Mn$_2$Fe$_2$Co$_2$SnSi (P-4m2) by PET-OMat-S (machine-learned potential) → Mn$_4$Co$_2$SnSi–Fe$_4$Co$_2$SnSi mixing energy (P-4m2 endmembers as reference) 61.23 meV atom⁻¹
Mn$_5$Fe$_3$Co$_4$Sn$_2$Si$_2$ (I-42m) by r2SCAN (remark: doubtful: it includes the strain energy of another functional's geometry) → Mn$_4$Co$_2$SnSi–Fe$_4$Co$_2$SnSi mixing energy (P-4m2 endmembers as reference) 6.122 meV atom⁻¹